With r²SCAN, we obtain for tetragonal LaFeIrGa2 [I-4m2, #119] a volume of 18.7 Å^3/atom.
With HSE06, we obtain for rhombohedral In3Al4P4As3 [R3m, #160] (external pressure of 3 GPa) a volume of 22.8 Å^3/atom.
Calculations on UPdAs2 [P4/nmm] with SCAN+rVV10 (remark: doubtful: it includes the strain energy of another functional's geometry) yield a formation enthalpy of -0.62 eV/atom.
Calculations on tetragonal Na2TlPO4 [I-42m, #121] with HSE06 yield a CBM effective mass of 0.66 m_e.
Calculations on orthorhombic sulfur trioxide [Ama2, #40] with HSE06+D3 yield a CBM effective mass of 0.74 m_e.
Calculations on hexagonal CdAl2B6 [P6/mmm, #191] with PET-OMAD-S (machine-learned potential) yield a formation enthalpy of 0.22 eV/atom.
With PET-MAD-S 1.6 (machine-learned potential), we obtain for rhombohedral strontium hexafluorogermanate [R-3m, #166] a bulk modulus B_0 of 66 GPa.
With PET-OMat-S (machine-learned potential), we obtain for monoclinic Li2ZnSiS2Te2 [C2, #5] a G_VRH of 18.43 GPa, a VRH-averaged elastic modulus E of 47.31 GPa, a polycrystalline Poisson's ratio ν (Hill average) of 0.283, a longitudinal sound speed in the polycrystalline material of 4.050 km/s, a polycrystalline shear wave velocity of 2.227 km/s and a Θ_D (elastic) of 256.8 K.